At the PBE0-D3(BJ)//ωB97X-D3(BJ) level, the gas-phase protolysis WOF4 + HCl → WOClF3 + HF (remark: the same calculation in ωB97M-V missed its lab check on transition metals' reaction enthalpies) shows a ΔrH(298 K) of 20.8 kJ mol⁻¹.
According to r2SCAN+rVV10, an O atom (bonded to H and C, and to Al of the surface) of intact adsorbed BuOH on amorphous Al2O3 bearing 7.2 OH groups per square nanometer (coverage 0.90 per nm²) (remark: one small patch, and a learned potential made the glass; the surface is metastable, as it has a lower form) has an oxygen–hydrogen bond length of 0.97 Å, an oxygen–carbon bond length of 1.46 Å, an adsorbate–surface O–Al bond length of 1.99 Å and a z − z(top heavy atom of the adsorbate-free surface) of 0.0 Å.
At the transition-state theory with Eckart tunneling on PW6B95-D3(BJ)//ωB97X-D3(BJ) level, the gas-phase reaction between WO2Cl2 and NH3 yielding the addition product WO(NH2)(OH)Cl2 (remark: not checked against measurements; may be far slower at low pressure) shows a log10 k at 100 °C (high-pressure limit, k in cm³ molecule⁻¹ s⁻¹) of -23.5, a log10 k at 200 °C (high-pressure limit, k in cm³ molecule⁻¹ s⁻¹) of -21.5, a log10 k at 300 °C (high-pressure limit, k in cm³ molecule⁻¹ s⁻¹) of -20.1 and a log10 k at 400 °C (high-pressure limit, k in cm³ molecule⁻¹ s⁻¹) of -19.1.
At the rev-vdW-DF2 level, Al(CH3CH(CH2)CH3)2(acac)* → Al(CH3CH(CH2)CH3)(acac)* + CH3CH(CH2)CH3* on the Al/Sc-terminated Al3Sc(111) surface (acac: acetylacetonate) shows an Al-C bond length in the transition state (breaking bond) of 2.68 Å, an abs(ν_imag) at the TS, rigid slab of 237 cm-1, a q_Bader(ads) at the TS of -2.22 e and an E_ZPE(TS) − E_ZPE(IS) of -0.06 eV.
According to r2SCAN + a Boltzmann size-effect model, YCo2B2 (space group I4/mmm) ((101) top surface, current along [010], single crystal with fully diffuse surfaces) (remark: not checked against measurements; its bulk resistivity comes from a calculation that missed its lab check) has a thin-film resistivity at 295 K and 5 nm thickness of 29.2 uOhm cm, a thin-film resistivity at 295 K and 10 nm thickness of 21.9 uOhm cm and a thin-film resistivity at 295 K and 20 nm thickness of 18.1 uOhm cm.
At the B2GP-PLYP-D3(BJ)//ωB97X-D3(BJ) level, the gas-phase ion-pair formation e⁻ + SiMe3(CF3) → SiMe3⁺ + CF3⁻ + e⁻ (remark: not checked against measurements) shows a 0 K thermochemical limit for the reaction of 8.44 eV.
According to r2SCAN-D4//ωB97X-D3(BJ), the gas-phase ion-pair formation e⁻ + MoO2Cl(NEtMe) → MoOCl(NEtMe)⁺ + O⁻ + e⁻ (remark: not checked against measurements) has a 0 K thermochemical limit for the reaction of 12.42 eV.
According to HSE06 ΔSCF on r2SCAN+rVV10 geometries, a surface Hf atom (bonded to 5 O and N, and to O of the adsorbate; 1.2 Å below the adsorbate-free surface's top heavy atom) beside the adsorbed product of the step N-H* + MoO2Cl2 → N-MoO2Cl* + HCl on aminated (001)-oriented monoclinic HfO2 with surface densities of 3.8 nm⁻² for bridging NH2 and 3.8 nm⁻² for bridging OH (coverage 0.95 per nm²) (remark: its lab check passed, but had no case like this; the surface is metastable, as it has a lower form; its calibration, in a metal, may not carry over; the product may have lower forms; less sure for a transition metal in a compound) has a binding energy Eb of the hafnium 4f7/2 level with respect to the vacuum level of the surface without adsorbates (calibrated to one measured line) of 20.47 eV.
According to B2GP-PLYP-D3(BJ)//ωB97X-D3(BJ), the gas-phase dissociation YCl3(SMe2) → YCl3 + Me2S (remark: not checked against measurements) has a bond dissociation energy D_0 of 1.40 eV.
At the harmonic transition-state theory on optB88-vdW//rev-vdW-DF2 level, the fragmentation of adsorbed Rh(CO) into one Rh adatom and adsorbed CO on Rh(111) already carrying 7.9 O adatoms per square nanometer (1.01 nm² cell) (remark: the same calculation in rev-vdW-DF2 missed its lab check on clean surfaces' barriers; the layer rearranges into a higher form than its reference, and a lower one may exist; the search may have missed a lower arrangement of the layer) shows a log10 of the forward rate constant in s⁻¹ at 200 °C of 4.8, a log10 of the forward rate constant in s⁻¹ at 300 °C of 6.2, a log10 of the forward rate constant in s⁻¹ at 400 °C of 7.2 and a 300 °C reverse rate constant per site at unit coverages, log10(k/s⁻¹) of 6.0.
According to DLPNO-CCSD(T)/CBS//B3LYP-D4 plus ωB97M-V/SMD solvation, the aqueous-phase scission of the Si-C linkage by HF2⁻ in the Si(OH)2F-CH3 cluster representing an organosilicate low-κ dielectric (3 further explicit waters, etchant at 1 mol/L, direct path with no adduct) (remark: this method missed its lab check; the change with temperature is unreliable) has a log₁₀(k_TST/s⁻¹) per bond (80 °C, [etchant] = 1 M) of -10.8.
According to PBE0-D3(BJ)//ωB97X-D3(BJ), the gas-phase dissociative ionization e⁻ + ScCl2(SMe) → ScCl2 + SMe⁺ + 2 e⁻ (remark: not checked against measurements) has a 0 K thermochemical limit for the reaction of 12.85 eV.
At the ωB97M(2) with measured sublimation enthalpies level, the reaction Ni(tmeda)Cl2(g) + H2(g) → Ni(s) + tmeda(g) + 2 HCl(g) (tmeda: tetramethylethylenediamine) (remark: the same calculation in ωB97M-V missed its lab check) shows a ΔH_rxn(298 K) of 1.45 eV.
According to scalar-relativistic r2SCAN, an isolated pair of neutral P and V atoms (lowest electronic state found) has a highest occupied molecular orbital (HOMO) energy at r = 0.45 Å of -4.91 eV, a highest occupied molecular orbital (HOMO) energy at r = 0.5 Å of -5.44 eV, a highest occupied molecular orbital (HOMO) energy at r = 0.6 Å of -5.54 eV, a highest occupied molecular orbital (HOMO) energy at r = 0.7 Å of -4.96 eV, a highest occupied molecular orbital (HOMO) energy at r = 0.8 Å of -3.97 eV and a highest occupied molecular orbital (HOMO) energy at r = 0.9 Å of -3.88 eV.
At the HSE06 (relaxed in HSE06) level, interstitial O in amorphous In-Ga oxide (In:Ga = 1:2) (at a site where it rests at charge 0 as a peroxide ion, with O bonded to Ga at 1.95 Å, In at 2.36 Å, and O bonded to Ga at 1.91 Å, In at 2.17 Å) (remark: a learned potential made the glass; not checked against measurements, and a related check on crystals missed; one site in one model; includes a lasting rearrangement of the glass) shows a trap depth Ec − Et (−/0) of 1.23 eV, a trap depth Ec − Et (2−/−) of 1.52 eV, a trap level Et − Ev (2−/0) of 1.47 eV, a trap level Et − Ev (−/0) of 1.61 eV and a trap level Et − Ev (2−/−) of 1.33 eV.
At the DFT (r2SCAN) level, S at the symmetric Σ7 [-111] tilt grain boundary on the (321) plane in bcc Mo (one solute atom per 0.93 nm²) (remark: not checked against measurements) shows an E(solute at its most stable site on either fracture surface) − E(solute on a substitutional site in bulk Mo) of -4.55 eV.